Compound & Symmetry & System & Method & Remark & Result \\
\hline
Ti6Sn4W3MoO32 & P1 & (010) surface & r2SCAN+rVV10 & a learned potential puts a cut that couldn't be used 0.32 J/m² lower & depth of the conduction band minimum below the vacuum level in semilocal DFT 5.45 eV; semilocal IP 7.90 eV \\
trigonal LiTi$_2$Ta$_6$Nb$_{10}$C$_{15}$S$_6$ & P31m, trigonal & - & DFT-r2SCAN & - & energy above the lowest-energy combination of other phases 25 meV atom⁻¹; E$_{coh}$ 7.26 eV atom⁻¹; electronic density of states at the Fermi level N(E$_F$) 0.17 per eV per atom \\
hexagonal CaNi & P6$_3$/mmc, hexagonal & - & r2SCAN+rVV10 & - & E$_{form}$ -0.08 eV atom⁻¹ \\
tetragonal BiOSe & I4/mmm, tetragonal & - & r2SCAN+D4 & - & calculated energy gap 0.67 eV \\
rhombohedral Mn$_9$Pd$_{10}$Ge$_8$ & R3m, rhombohedral & - & DFT-r2SCAN & - & shear elastic modulus 43 GPa; Young's modulus E 115 GPa \\
rhombohedral ZrNF & R$\bar{3}$m, rhombohedral & - & r2SCAN+rVV10 & - & density 5.88 g/cc; energy above the lowest-energy combination of other phases 29 meV atom⁻¹; E$_{coh}$ 6.75 eV atom⁻¹ \\
Au5In6Se12I & Fmm2 & - & HSEsol & - & calculated energy gap 1.98 eV \\
monoclinic MnSnSi$_2$O$_6$ & C2/c, monoclinic & - & r2SCAN+U & - & incompressibility 105 GPa \\
trigonal CsPd$_{15}$S$_2$ & P$\bar{3}$, trigonal & - & DFT-r2SCAN & the magnetic order is undecided & total magnetic moment per atom 0.14 Bohr magnetons per atom \\
cubic Mn$_6$Ge$_2$B & Fm$\bar{3}$m, cubic & - & DFT-r2SCAN & - & largest atomic magnetic moment 3.14 Bohr magnetons; μ_0M_s 0.00 T; abs(P(E$_F$)) 0.00 %; FM stabilisation energy against the most favourable competing order -51.3 meV per magnetic atom \\
tetragonal Li$_2$BiCu$_4$O$_8$ (101) surface & I4/mmm, tetragonal & slab: large & DFT-r2SCAN & - & adsorption energy E$_{ads}$ of O at the r2SCAN level 2.68 eV; energy of adsorption of OOH (r²SCAN meta-GGA) 3.70 eV; r²SCAN adsorption energy difference ΔE_O − ΔE_OOH -1.03 eV \\
trigonal Ba$_3$H$_2$Si$_2$O$_6$ (0001) surface & P$\bar{3}$m1, trigonal & - & band alignment in G0W0 (on r2SCAN's bands) & a learned potential puts a cut that couldn't be used 0.12 J/m² lower; the crystal distorts in a learned potential & G0W0 ionization potential of the most stable surface 5.53 eV; EA (G0W0, most stable surface) -1.34 eV \\
Pb2Sc6N3S2 & R-3m & - & DFT-r2SCAN & - & E$_{form}$ -1.67 eV atom⁻¹ \\
orthorhombic Pd$_4$Ag$_3$Hg & Amm2, orthorhombic & - & DFT-r2SCAN & - & shear elastic modulus 38 GPa; Young's modulus E 104 GPa \\
monoclinic Bi$_{14}$Mo$_5$O$_{36}$ & C2, monoclinic & - & DFT-r2SCAN & - & shear elastic modulus 33 GPa; Young's modulus E 87 GPa \\
Hf5Si3 & I4/mcm & - & DFT-r2SCAN & - & shear elastic modulus 62 GPa; Young's modulus E 163 GPa \\